Calculated properties

Q: What does HSE06 hybrid DFT give for LuYN$_{2}$ in P-3m1 (remark: doubtful)?
A: The extinction coefficient at 589 nm is 1.010.

Q: What does DFT (PBEsol) give for Hf3NbC2Si2 in P-6m2 (remark: doubtful: two programs disagree under PBEsol)?
A: The extinction coefficient at 589 nm is 2.601.